compound & space group & system & theory & vacuum work function [eV] \\
\hline
(100) NiYLa$_{2}$ surface & No. 62 & slab thickness = 10.4 Å & r²SCAN & 2.9 \\
(100) AlCoTi surface & No. 63 & slab thickness = 7.7 Å & MS-PBEl & 3.9 \\